DFT results

* Pnma CoB(110) on Fm-3m TiC(100), fit 2: r²SCAN+rVV10 interface separation energy 3.56 J/m², minimum interfacial distance 1.55 Å, contact potential difference 0.682 eV
* Nb(110) deposited on AgAuF<sub>4</sub>(100): r²SCAN+rVV10 (remark: this method failed a lab check: work of separation) interface separation energy 5.09 J/m²
* Na(110) deposited on NbAs<sub>2</sub>(001), coincidence cell 4: r²SCAN+rVV10 interface separation energy 2.00 J/m², minimum interfacial distance 2.69 Å, contact potential difference -2.22 eV
* R-3c Cr2O3(01-12) on F-43m ZnS(110): r²SCAN+rVV10 interface separation energy 0.574 J/m², minimum interfacial distance 2.05 Å, interface dipole (ID) -0.533 eV
* BaTe<sub>3</sub>(100) deposited on ThCu<sub>2</sub>P<sub>2</sub>(0001): r²SCAN+rVV10 interface separation energy 0.462 J/m², minimum interfacial distance 2.57 Å, interface dipole (ID) -0.0312 eV
* F-43m GaP(100) on P42/mbc PdSe(001): r²SCAN+rVV10 interface separation energy 1.70 J/m², minimum interfacial distance 2.24 Å, interface dipole (ID) -0.595 eV
* Li<sub>3</sub>N(10-10) deposited on BaWO<sub>4</sub>(112): r²SCAN+rVV10 interface separation energy 0.695 J/m², minimum interfacial distance 1.90 Å, interface dipole (ID) -0.409 eV
* CaHCl(001) deposited on CaO(100): r²SCAN+rVV10 interface separation energy 0.259 J/m², minimum interfacial distance 3.23 Å, interface dipole (ID) -0.193 eV
* Te(10-10) deposited on Hf<sub>2</sub>N<sub>2</sub>S(01-11): r²SCAN+rVV10 interface separation energy 0.480 J/m², minimum interfacial distance 2.73 Å, interface dipole (ID) -0.492 eV
* BP(110) deposited on AgInTe<sub>2</sub>(110): r²SCAN+rVV10 interface separation energy 0.873 J/m², minimum interfacial distance 2.32 Å, interface dipole (ID) 0.762 eV
* PrCd(110) deposited on Zn<sub>2</sub>SiO<sub>4</sub>(11-20): r²SCAN+rVV10 (remark: this method failed a lab check: work of separation) interface separation energy 2.02 J/m²
* Ba<sub>4</sub>As<sub>2</sub>O(001) deposited on CdGeAs<sub>2</sub>(100): r²SCAN+rVV10 interface separation energy 1.01 J/m², minimum interfacial distance 2.45 Å, interface dipole (ID) -1.67 eV